Simulation summary

With r²SCAN, we obtain for La₃BO₃N₂ (Pnma, #62) (300 K) a phonon frequency at which cumulative κ_lat reaches 50% of the total of 59 cm^-1 and a phonon frequency at which cumulative κ_lat reaches 90% of the total of 187 cm^-1.
Calculations on Cu₂ZnSiSe₂S₂ (C2, #5) (300 K) with r²SCAN yield a lattice thermal conductivity κ_L in the a direction of 5.7 W/mK, a b-direction phonon thermal conductivity k_ph of 5.8 W/mK and a κ_ph ∥ c of 5.9 W/mK.
Calculations on AgAsSeO6 (P312) (at 300 K) with r²SCAN yield a 50% thermal conductivity accumulation frequency at 100 nm grain size of 188 cm^-1 and a 90% thermal conductivity accumulation frequency at 100 nm grain size of 398 cm^-1.
With r2SCAN and HSE06, we obtain for AgMoTeO6 (P-31c) a static k value of 13.3.
Calculations on SrWN₃ (P1, #1) (600 K) with r²SCAN yield a lattice thermal conductivity κ_L in the a direction of 4.5 W/mK, a b-direction phonon thermal conductivity k_ph of 2.6 W/mK and a κ_ph ∥ c of 2.5 W/mK.
With r²SCAN, we obtain for In₄GeS₃ (I4/mmm, #139) a cell volume per atom of 22.1 Å^3/atom.
With r2SCAN+U and HSE06, we obtain for YCrIrO₆ (P3̄1c, #163) a frequency of the highest polar LO mode of 715 cm^-1.
With r2SCAN+rVV10, we obtain for ordered Hg₀.₅Zn₀.₅Te (Pmn2₁, #31) a mercury phonon band centre of 60 cm^-1, a zinc phonon band centre of 135 cm^-1 and a tellurium phonon band centre of 113 cm^-1.
Calculations on CsHf₂(PO₄)₃ (R3̄c, #167) (600 K) with r²SCAN yield a lattice thermal conductivity κ_L in the a direction of 1.2 W/mK, a b-direction phonon thermal conductivity k_ph of 1.2 W/mK and a κ_ph ∥ c of 1.3 W/mK.
With HSE, we obtain for the Y 3d5/2 core level of YCuS2 (Pnma) a binding energy below the valence band edge of 155.38 eV.
With r²SCAN, we obtain for Ba₂H₃Br (P3̄m1, #164) a c_V(298 K) of 0.289 J/g·K.
Calculations on C4H7NO4 (P21) with r2SCAN+rVV10 yield a maximum phonon wavenumber of 3185 cm^-1, a frequency of the uppermost LO branch as q → 0 of 3185 cm^-1, an average phonon wavenumber of 1154 cm^-1, a Debye temperature θ_D from the average phonon frequency of 2214 K, a maximum phonon gap width Δω_max of 718 cm^-1 and a ZPVE of 214.6 meV atom⁻¹.
With r²SCAN, we obtain for Ca2GeO4 (Pnma) a slope of E_g(T) at 300 K from lattice expansion alone of -0.10 meV/K, a zero-point lattice expansion (ZPLE) contribution to the band gap ZPR of -30 meV and a band gap shift at 300 K due to zero-point and thermal lattice expansion of -47 meV.
With r2SCAN and r2SCAN+rVV10, we obtain for C8H6CdClN3O3S (P21) (remark: signs depend on the cell's orientation) a r41^ion of -0.50 pm/V, a r61^ion of 0.59 pm/V, a r12^ion of -0.41 pm/V, a r43^ion of -0.14 pm/V, a r52^ion of 0.25 pm/V and a r63^ion of -0.01 pm/V.
Calculations on Cu₂HgSiTe₂Se₂ (C2, #5) (300 K) with r2SCAN+rVV10 yield a κ_L of 1.5 W/mK, a phonon thermal conductivity of the isotopically pure crystal of 1.5 W/mK, a lattice thermal conductivity at a grain size of 100 nm of 0.94 W/mK, a lattice thermal diffusivity (D_lat) of 0.97 mm²/s, an isochoric heat capacity Cv of 1.58 MJ/(m³ K) and a mode-heat-capacity-weighted average anharmonic linewidth as a percentage of frequency of 3.2.
With r²SCAN, we obtain for FeSeS (P2₁/c, #14) (remark: without LO-TO splitting) a highest phonon wavenumber at q = 0 (without LO–TO splitting) of 396 cm^-1.
With r2SCAN+SOC, we obtain for hole carriers in Ca₃Ge₂As₄ (P2₁/c, #14) (remark: The undoped crystal's own electrons and holes change the coefficient by 10 μV/K or more up to 10¹⁸ per cm³ at 900 K, and the second set's often at heavier doping and lower temperature too. Those values hang on the gap, and on giving electrons and holes the same relaxation time. r2SCAN usually makes a gap too narrow. In the DFT code and without spin-orbit coupling, HSE06 gives these bands a gap of 1.22 eV) a highest power factor normalised by the relaxation time at 300 K of 3.0 ×10¹⁰ W/(m K² s), a highest power factor normalised by the relaxation time at 600 K of 7.5 ×10¹⁰ W/(m K² s) and a highest power factor normalised by the relaxation time at 900 K of 13 ×10¹⁰ W/(m K² s).
Calculations on ordered Cd₀.₅Zn₀.₅Se (R3m, #160) with r²SCAN (remark: signs depend on the cell's orientation) yield a NLO coefficient d33 of 42.3 pm/V, a NLO coefficient d22 of -19.5 pm/V and a NLO coefficient d31 of -11.8 pm/V.
Calculations on SrIrGe₃ (I4mm, #107) with r²SCAN yield a root-mean-square displacement of Sr along one axis at 0 K of 0.042 Å, a root-mean-square displacement of Ir along one axis at 0 K of 0.030 Å and a root-mean-square displacement of Ge along one axis at 0 K of 0.043 Å.
With r2SCAN and r2SCAN+rVV10, we obtain for ZnInGaSe₃S (P1, #1) a static k value of 9.7.
Experimentally, MgCO3 (R-3c) has a static permittivity of 8.1 (298 K). Calculations on magnesium carbonate (P321, #150) with r²SCAN yield a static k value of 6.8.
With r2SCAN+U+rVV10, we obtain for RbMoBr6 (C2/c) a vibrational Helmholtz free energy at 50 K of 18 meV atom⁻¹, a vibrational Helmholtz free energy at 100 K of 9 meV atom⁻¹, a vibrational Helmholtz free energy at 200 K of -22 meV atom⁻¹, a vibrational Helmholtz free energy at 298 K of -65 meV atom⁻¹, a vibrational Helmholtz free energy at 600 K of -241 meV atom⁻¹ and a vibrational Helmholtz free energy at 1000 K of -534 meV atom⁻¹.
Calculations on Ba4Ta2O9 (P63/m) with r²SCAN yield a static k value of 17.0.
With r²SCAN, we obtain for dibarium trisilicate (P2₁, #4) a ferroelectric switching barrier (upper bound) of 105 meV atom⁻¹, an upper bound to the double-well depth of the polar distortion of 42.4 meV atom⁻¹, an upper bound on the ideal switching field of 213 MV/cm and a total-energy difference E(nonpolar reference) − E(polar) of 42.4 meV atom⁻¹.
Calculations on Cu2Ga2SeS3 (C2) with r²SCAN yield an rms vibrational amplitude of Se in the a direction at 298 K of 0.093 Å, an rms displacement u_rms of Se along [010] at T = 298 K of 0.086 Å, an rms displacement of Se along c at 298 K of 0.090 Å, an rms vibrational amplitude of S in the a direction at 298 K of 0.089 Å, an rms displacement u_rms of S along [010] at T = 298 K of 0.089 Å and an rms displacement of S along c at 298 K of 0.089 Å.
With r2SCAN+rVV10 and r2SCAN, we obtain for AsTeSe₂ (P1, #1) (remark: signs depend on the cell's orientation) a piezoelectric coefficient e31 of -0.01 C m⁻², a piezoelectric coefficient e32 of -0.09 C m⁻², a piezoelectric coefficient e33 of -0.04 C m⁻², a piezoelectric coefficient e34 of -0.07 C m⁻², a piezoelectric coefficient e35 of -0.08 C m⁻² and a piezoelectric coefficient e36 of -0.04 C m⁻².
With r²SCAN, we obtain for potassium metatitanate (Cmcm, #63) (300 K) a median speed of the phonons responsible for heat conduction along the hardest heat-flow direction of 2.2 km/s and a median τ_ph (heat carriers, lowest-κ direction) of 1.6 ps.
Calculations on electron carriers in β-silver bismuth diselenide with HSE06+SOC yield a Seebeck coefficient (1e+18 cm⁻³ doping, 600 K) of -64 uV/K, a Seebeck coefficient (1e+19 cm⁻³ doping, 600 K) of -270 uV/K, a Seebeck coefficient (1e+20 cm⁻³ doping, 600 K) of -134 uV/K and a Seebeck coefficient (1e+21 cm⁻³ doping, 600 K) of -60 uV/K.
With r²SCAN, we obtain for Er₂Cu(SO₄)₂(TeO₃)₂ (P1̄, #2) (300 K) a lattice thermal conductivity κ_L in the a direction of 2.7 W/mK, a b-direction phonon thermal conductivity k_ph of 1.9 W/mK and a κ_ph ∥ c of 1.9 W/mK.
Calculations on holes in Sr2BiV3O11 (P-1) with HSE06+SOC (remark: The holes are so heavy that they may hop rather than move in bands, which the calculation assumes) yield a Seebeck coefficient (1e+18 cm⁻³ doping, 600 K) of 720 uV/K, a Seebeck coefficient (1e+19 cm⁻³ doping, 600 K) of 521 uV/K, a Seebeck coefficient (1e+20 cm⁻³ doping, 600 K) of 322 uV/K and a Seebeck coefficient (1e+21 cm⁻³ doping, 600 K) of 114 uV/K.
With HSE, we obtain for Ba4SnF10 (I4/m) an electronic part of the relative permittivity (ε_el) of 2.41, a refraction index of 1.55, a refractive index anisotropy (Δn) of 0.002, an electronic zero-frequency reflectivity R(0) of 0.047 and a clamped-ion polarisability of 21.9 Å³ per formula unit.
With HSE06+SOC, we obtain for hole carriers in ordered Cd₀.₅Zn₀.₅S (I4̄2d, #122) a Seebeck coefficient (1e+18 cm⁻³ doping, 900 K) of 737 uV/K, a Seebeck coefficient (1e+19 cm⁻³ doping, 900 K) of 539 uV/K, a Seebeck coefficient (1e+20 cm⁻³ doping, 900 K) of 343 uV/K and a Seebeck coefficient (1e+21 cm⁻³ doping, 900 K) of 162 uV/K.